- Fe2Al (I4/mmm), (100) surface, 5.7 Å film: HSE06 calculated energy gap 0.00 eV
- InGa₂N₂As (010) (Imm2), 3.6 Å thick film: r²SCAN mean distance to the closest neighbouring atom 2.007 angstrom, slab thickness between the outermost nuclei 6.231 angstrom, minimum nearest-neighbour distance 1.860 angstrom
- Ca₃W₂N₆, (101) film, film thickness ~8 Å, plane indexed on the ordered lattice: HSE06 calculated minimum direct energy gap 1.771 eV
- ZrP₂O₆F₂, neutral V_P defect in a sheet, 33-atom supercell: r²SCAN+D3(BJ)-ATM CBM depth below vacuum 5.76 eV
- MgAg2GeS4 (I-4), Ga substituting for Ge, 1 in 5: r²SCAN+rVV10 energy of substitution -0.07 eV
- Ba₂Sc₂O₅ (Cm), N_O defect (4-fold site), 1 of 20 replaced: HSE06 lattice parameter along the a axis 8.484 angstrom, unit-cell edge length b 16.33 angstrom, unit cell dimension c 5.938 angstrom, mean dopant-site bond length (CN = 2) 2.087 angstrom, change in cell volume per atom 0.349 %
- PbO (plumbous oxide) (P6₃mc), sheet, 4 layers thick: HSE06 (remark: doubtful) VBM depth below vacuum 4.55 eV
- Sr₂PdZn (R3m): HSE06 density of states within about 0.2 eV of the Fermi energy 0.523 states/eV per atom
- Au₂Ag₃ (101̄1) (R3̄m), 9.9 Å thick film: SCAN+rVV10 workfunction 4.74 eV
- WMoRu₃Co₃ (P6̄m2), Rh_Ru defect, 1 of 9 replaced: HSE12 density of states within about 0.4 eV of the Fermi energy 0.304 states/eV per atom
- ordered Ba₀.₅Sr₀.₅Ga₃Al₀.₇₅In₀.₂₅ (I4mm): GGA-PBEsol mean atomic volume 22.2 Å³/atom
- LaAuS₂ (Pnnm), Te_S defect, 1 of 16 replaced: rev-vdW-DF2 calculated largest energy gap near the Fermi level 1.300 eV, calculated HOMO-LUMO gap 1.300 eV
- Ti₅Ga₃ (C2/c), neutral V_Ti defect (6-fold site), 32-atom host supercell, Ga-rich regime: MACE-MPA-0 (machine-learned potential) formation enthalpy 1.29 eV
- PtNb₂Se₆ (C2/m), sheet, layer count 1: rVV10 workfunction 5.22 eV
- Cu₃In (0001) (P6₃/mmc), 4.3 Å thick film: r²SCAN mean distance to the closest neighbouring atom 2.584 angstrom, slab thickness between the outermost nuclei 2.788 angstrom, minimum nearest-neighbour distance 2.528 angstrom
- Mn₆Fe₃CoGe₆ (P312): GGA-PBEsol D_calc 8.163 g/cm³, mean distance to the closest neighbouring atom 2.406 angstrom, lattice parameter along the a axis 6.973 angstrom, unit cell dimension c 4.792 angstrom, average distance between Fe and its 8 nearest neighbours 2.440 angstrom, average distance between Co and its 8 nearest neighbours 2.431 angstrom
- In₂TeS₄ (100) (I4/m), 10.9 Å thick film: r²SCAN E_surf 0.26 J/m2
- InSnAu₄Sb₂Bi₄ (Pm): vdW-DF3-opt2 (remark: doubtful: it includes the strain energy of another functional's geometry) E_form -0.01 eV atom⁻¹
- Ti₂WSi₂ (100) (P4/mbm), 9.7 Å thick film: LDA (remark: doubtful: it includes the strain energy of another functional's geometry) E_surf 2.98 J/m2
- VSn₃SSe₇ (Cm), sheet, 2 layers thick: rVV10 mean distance to the closest neighbouring atom 2.624 angstrom, thickness between the outermost atoms 9.743 angstrom, avg. interlayer spacing 6.031 angstrom
- TaRh₂ (010) (Cmcm), 11.9 Å thick film: r²SCAN+D3(BJ)-ATM+SOC E_surf 3.03 J/m2
- Ba2Mg2Sb2O (P63/mmc), neutral O vacancy, 42-atom cell, from the pure elements: GGA-PBEsol formation enthalpy 5.37 eV
- Rb₂BaCd₂Se₂S₂ (Cm): GGA-PBEsol (remark: doubtful) hole conductivity effective mass (directional harmonic mean) 0.973 m_0
- Sc₃Ru₂Ir (101̄0) (P3̄m1), 11.7 Å thick film: r²SCAN+SOC calculated energy gap 0.00 eV
- Ag2Al2SeS3 (C2): r²SCAN (remark: doubtful) hole conductivity effective mass (directional harmonic mean) 1.159 m_0
- ordered IrIn₀.₅Ga₀.₅ (110) (P4/mmm), 12.6 Å thick film: GGA-PBEsol E_surf 1.71 J/m2
- brookite titanium(IV) oxide (010), 13.8 Å thick film: GGA-PBEsol E_surf 1.02 J/m2; vs observed: TiO2 (brookite, Pbca): mean surface energy = 1 J/m² (calorimetry)
- CsPS₃ (Immm): GGA-PBEsol calculated largest energy gap near the Fermi level 1.777 eV, calculated HOMO-LUMO gap 1.777 eV
- ZrTa2AlC2 (P63/mmc), neutral Zr-on-Al antisite, 48-atom cell: r²SCAN mean outward relaxation of the nearest neighbours around the defect 0.045 angstrom, max. displacement of host atoms 0.106 angstrom
- TaWN (P4/nmm): GGA-PBEsol E_form -0.84 eV atom⁻¹
- NaTlS₃ (Cm), neutral V_Na defect, 30-atom cell, chemical potentials of the pure elements: PET-OMat-S (machine-learned potential) formation enthalpy 2.02 eV
- CuInTe₂ (copper indium ditelluride) (Pmn2₁), Cd_Cu defect, 1 of 8 replaced: vdW-DF2 calculated HOMO-LUMO gap 0.000 eV